Computed values

## orthorhombic NiFeGe$_{2}$ [Pmc2$_{1}$], -2.25% biaxial strain in the (001) plane
PET-OMat-S (machine-learned potential) results
volume per atom: 13.1 Å³/atom

## monoclinic ordered Cd$_{0.5}$Zn$_{0.5}$MnTe$_{2}$ [Cm], -2% biaxial strain in the (001) plane
MACE-MPA-0 (machine-learned potential) results
volume per atom: 32.5 Å³/atom

## tetragonal Al$_{2}$Hf$_{3}$Ca$_{3}$C$_{2}$ [P-4m2], -0.5% uniaxial strain along [110]
MACE-MPA-0 (machine-learned potential) results
volume per atom: 20.2 Å³/atom

## rhombohedral ordered Mg$_{0.5}$Zn$_{0.5}$Se [R3m], at 6 GPa
r²SCAN results
volume per atom: 22.4 Å³/atom

## rhombohedral ordered Na$_{0.5}$Li$_{0.5}$NbO$_{3}$ [R3]
GGA-PBE results
volume per atom: 11.8 Å³/atom

## Co2Pt3PdSi3 [Amm2], +2.25% uniaxial strain along [100]
PET-OMat-S (machine-learned potential) results
volume per atom: 13.9 Å³/atom

## hexagonal Tl$_{3}$Br$_{2}$I [P-6m2]
SevenNet-0 (machine-learned potential) results
volume per atom: 41.0 Å³/atom

## orthorhombic SnIn$_{2}$CuAu$_{4}$ [Pmm2], at 12 GPa
PET-OMat-S (machine-learned potential) results
volume per atom: 18.1 Å³/atom